Computed values

| Formula | Space group | Case | Method | Remark | Result |
|---|---|---|---|---|---|
| Ti5CuSb3 | P63/mcm | (10-10) surface | r2SCAN meta-GGA | - | work function Φ 4.3 eV |
| Y3SbSe2 | P-3m1, No. 164 | spin-orbit: if heavy | Eliashberg theory (on r2SCAN's linear response, with PBEsol's spin-orbit correction) | - | isotropic Migdal–Eliashberg critical temperature 1.2 K; T_c (anisotropic Eliashberg, r2SCAN, any SOC correction included) 1.5 K; electron-phonon coupling constant λ 0.53; Allen-Dynes logarithmic average frequency ω_ln (r2SCAN, any SOC correction included) 12.3 meV; γ (r2SCAN, with SOC correction if any) 9.40 mJ/(mol K²); clean-limit London penetration depth (r2SCAN, with any spin-orbit correction) 58 nm |
| Zn3K2SiAs4 | C222, No. 21 | - | a fit to the RPA's screening (on r2SCAN's bands) | - | reciprocal screening length 1.19 Å⁻¹ |
| ScInN2 | Pmc21 | - | r2SCAN meta-GGA | - | mass per unit volume 5.22 g cm⁻³; formation energy with respect to competing phases 149 meV atom⁻¹; cohesive energy (E_coh) 4.99 eV/atom |
| Y2Mo2O7 | Fd-3m | - | r2SCAN meta-GGA | - | polarization-dependent reflectance difference (633 nm) 0 points |
| YOsSi | Pnma | - | r2SCAN meta-GGA | - | cell volume per atom 18 A^3/atom |
| Ag4SO4Se | P213, No. 198 | (1 1 1) face | r2SCAN meta-GGA | may be polar | γ_surf 0.5 J/m2 |
| MgCd4Te5 | I-4m2 | - | Boltzmann equation in r2SCAN+rVV10 | - | fractional contribution of intermode tunnelling to κ_ph at T = 300 K from the phonon Boltzmann equation in r2SCAN 2.66 %; lattice thermal conductivity anisotropy κ_max/κ_min at 300 K (dispersion-corrected r2SCAN) 1.25; κ_lat along the lowest-conductivity axis (T = 300 K, r2SCAN+rVV10) 3.02 W m-1 K-1; r2SCAN+vdW average phonon linewidth-to-frequency ratio at 300 K 2.2 %; isotropic average of the lattice thermal conductivity tensor at 300 K (Boltzmann transport, r2SCAN meta-GGA) 3.52 W m-1 K-1 |